Computed values

Calculations on a hexagonal MnAs (10-10)/cubic GaAs (100) stack with r²SCAN+rVV10 yield a shortest distance across of 2.41 Å.